| formula | symmetry | functional | result |
|---|---|---|---|
| La2FeIr2 | Immm | r²SCAN | Ir 5d orbital occupancy per atom 8.0; normalized first moment of the occupied Ir 5d projected density of states about EF -2.75 eV |
| Yb2CuGe6 | Amm2 | r²SCAN | unscreened plasma energy of the conduction electrons 3.87 eV; minimum unscreened ħω_p over polarizations 2.14 eV; lowest plasmon energy 15.58 eV; −Re(ε)/Im(ε) at a wavelength of 633 nm 0.41; solar absorptance αs (opaque) 35 %; daylight transmission at 10 nm thickness 25 % |
| CsGdZnTe3 | Cmcm | r²SCAN+rVV10 | absolute value of the nuclear quadrupole coupling constant of gadolinium 160 MHz; highest zero-field quadrupole resonance frequency of the Gd nuclei 80.6 MHz; EFG tensor eigenvalue Vzz for Zn -2.84 ×10²¹ V/m²; ηQ(Zn) 0.47; absolute value of the nuclear quadrupole coupling constant of zinc 8.38 MHz; highest zero-field quadrupole resonance frequency of the Zn nuclei 2.42 MHz |
| Mg2Zn | I4/mcm | r²SCAN | imaginary part of the interband dielectric function at 3 eV 5.2; imaginary part of the interband dielectric function at 5 eV 1.1 |
| Y5PdAu4 | P4/mmm | r²SCAN | imaginary part of the interband dielectric function at 3 eV 5.6; imaginary part of the interband dielectric function at 5 eV 8.0 |
| Sc2Zr3Sb3 | P63/mcm | r²SCAN | Sb 5p orbital occupancy per atom 3.7; normalized first moment of the occupied Sb 5p projected density of states about EF -3.87 eV |
| Fe6CoIr | P4/mmm | r²SCAN | imaginary part of the interband dielectric function at 0.5 eV 65; imaginary part of the interband dielectric function at 0.75 eV 48; imaginary part of the interband dielectric function at 1 eV 35; imaginary part of the interband dielectric function at 1.25 eV 32; imaginary part of the interband dielectric function at 1.5 eV 27; imaginary part of the interband dielectric function at 2 eV 22 |
| LaCm3O4Br4 | Amm2 | r²SCAN+rVV10 | minimum Cm–O interatomic distance 2.30 Å; dNN(La–O) 2.36 Å; minimum Cm–Br interatomic distance 3.19 Å |